First-principles data

According to DFT-r2SCAN, Ti3Sn2O10 in Cmm2 has a largest purely electronic Pockels coefficient rel of 0.19 pm/V.
According to DFT-r2SCAN, monoclinic Au2 B2 S3 Se1 in C2, no. 5 has a largest purely electronic Pockels coefficient rel of 2.40 pm/V.
At the DFT-r2SCAN level, SnTeO4 in Pnc2 shows a largest purely electronic Pockels coefficient rel of 1.07 pm/V.
According to DFT-r2SCAN, hexagonal Ba3 Ca1 O9 Ti1 W1 in P6₃mc, no. 186 has a largest purely electronic Pockels coefficient rel of 0.38 pm/V.